Simulation summary

gallium arsenide in F-43m, Bi_As substitutional defect at a 30° Shockley partial with Ga core, Burgers vector 1/6⟨112⟩, line along ⟨110⟩, glide plane (111), core structure: glide set, with its core atoms paired along the line, one defect per 16.0 Å of line; DFT (r2SCAN); nearest-neighbour distance of Bi in the bulk, charge state 0: 2.64 Å; q_Löwdin(Bi), bulk, defect charge 0: 0.20 e; defect-induced volume change upon relaxation in the bulk, charge 0: 15.7 Å³